Within r²SCAN+rVV10 with HSE06 band edges, the NaScO<sub>2</sub>(0001) (R-3m)/SrCu<sub>2</sub>O<sub>2</sub>(100) (I4<sub>1</sub>/amd) heterojunction is found to have a ΔE<sub>v</sub> (NaScO<sub>2</sub> relative to SrCu<sub>2</sub>O<sub>2</sub>) of -2.17 eV and a ΔE<sub>c</sub> (NaScO<sub>2</sub> relative to SrCu<sub>2</sub>O<sub>2</sub>) of 0.52 eV. Within r2SCAN, crystalline TiAlC<sub>2</sub> on a-ZrO<sub>2</sub> (remark: a learned potential made the glass) is found to have a vacuum work function of the separated metal slab of 4.244 eV and an unrelaxed W<sub>ad</sub> of 3.578 J/m^2.